First-principles data

When Cd<sub>12</sub>Zn<sub>3</sub>PdTe<sub>16</sub> (Fmm2) is calculated with r²SCAN+rVV10, the total magnetic moment per atom is 0.06 μ_B/atom.

When Mg2ZnAs2 (P3m1) is calculated with r2SCAN meta-GGA, the total magnetic moment per atom is 0.00 μ_B/atom.

We ran r2SCAN meta-GGA on LiCu<sub>2</sub>Sn (P6<sub>3</sub>/mmc) and found that its total magnetic moment per atom is 0.00 μ_B/atom.

We ran r2SCAN meta-GGA on Hf2TcGa2 (P4/mbm) and found that its total magnetic moment per atom is 0.00 μ_B/atom.

When FeAl2O4 (Fd-3m) is calculated with r2SCAN meta-GGA, the total magnetic moment per atom is 0.00 μ_B/atom.

We ran r²SCANh on ordered Zn<sub>2</sub>Ta<sub>0.875</sub>Nb<sub>0.125</sub>N<sub>3</sub> (Pm) and found that its total magnetic moment per atom is 0.00 μ_B/atom.

When CsC<sub>2</sub>AsH<sub>6</sub>Se<sub>2</sub> (C2/c) is calculated with HSE06 hybrid DFT, the total magnetic moment per atom is 0.00 μ_B/atom.

We ran r2SCAN meta-GGA on Y<sub>2</sub>Sc<sub>2</sub>O (P4/mmm) and found that its total magnetic moment per atom is 0.00 μ_B/atom.

When Pr6SiP4 (Cmcm) is calculated with r²SCAN+rVV10 (remark: 4f moments left out; the magnetic order is undecided), the total magnetic moment per atom is 0.07 μ_B/atom.

When Eu<sub>2</sub>Zn<sub>2</sub>As<sub>3</sub> (C2/m) is calculated with r²SCAN+rVV10, the total magnetic moment per atom is 1.99 μ_B/atom.

When ScMoB<sub>4</sub> (P6/mmm) is calculated with r2SCAN meta-GGA, the total magnetic moment per atom is 0.00 μ_B/atom.

When Pb<sub>7</sub>Ni<sub>8</sub>GaI<sub>8</sub>O<sub>48</sub> (P1) is calculated with HSE06 hybrid DFT (remark: the magnetic order is undecided), the total magnetic moment per atom is 0.10 μ_B/atom.

When brannerite-type magnesium metavanadate is calculated with r²SCAN+rVV10, the total magnetic moment per atom is 0.00 μ_B/atom.

When WCd<sub>7</sub>Zn<sub>8</sub>Si<sub>16</sub>P<sub>32</sub> (I-4) is calculated with r2SCAN meta-GGA, the total magnetic moment per atom is 0.00 μ_B/atom.

We ran r2SCAN meta-GGA on FeRh<sub>3</sub>O<sub>8</sub> (Immm) (remark: the magnetic order is undecided) and found that its total magnetic moment per atom is 0.03 μ_B/atom.

We ran r2SCAN meta-GGA on DyMnOs (Imma) (remark: 4f moments left out) and found that its total magnetic moment per atom is 0.00 μ_B/atom.